{"compound": "Mg3Rh2NiIn3", "space_group": "P-62m", "system": "(10-10) surface plane, 6.5 Å thin film", "method": "HSE", "calculated band-gap energy [eV]": 0.00}
{"compound": "Al2GeTe", "space_group": "I-42d", "method": "r²SCAN", "ΔHf [eV per atom]": -0.27}
{"compound": "YSc4", "space_group": "I4/mmm", "system": "(110) surface plane, 4.7 Å thin film", "method": "rMS-RPBEl", "work function [eV]": 2.55}
{"compound": "ordered Cd0.6Hg0.4Te", "space_group": "Imm2", "system": "(100) surface plane, 6.9 Å thin film", "method": "HSE", "ionisation energy [eV]": 5.55}